Calculated properties

* BaTiF6 in Cmme: LDA (remark: doubtful) electron effective mass m* 4.49 m_e
* orthorhombic LuScInF₇ in Amm2: SG4 (remark: doubtful) electron effective mass m* 3.95 m_e
* B2Cl3I3 in P-6: optPBE-vdW electron effective mass m* 2.06 m_e
* rhombohedral ordered Mg₀.₄Cd₀.₂Zn₀.₄S in R3m: r2SCAN electron effective mass m* 0.22 m_e
* monoclinic ordered CuInSe₀.₅S₀.₅Te in C2: HISS electron effective mass m* 0.13 m_e
* Mg4ZnS4Se in R3m: AM05 electron effective mass m* 0.20 m_e
* K2GeCl6 in I4/m: SCAN electron effective mass m* 0.55 m_e
* orthorhombic Al₄TiGeO₁₀ in Amm2: PBEsol electron effective mass m* 4.15 m_e
* cubic ordered Cd₀.₅Zn₀.₅Sc₂O₄ in F-43m: TASK electron effective mass m* 0.48 m_e
* tetragonal Y₂VSbO₈ in I-4m2: r2SCAN electron effective mass m* 1.04 m_e
* trigonal H₂Sb₂ZrO₆ in P-3m1: r2SCAN electron effective mass m* 0.60 m_e
* half-Heusler HfCoBi in F-43m: r2SCAN electron effective mass m* 1.38 m_e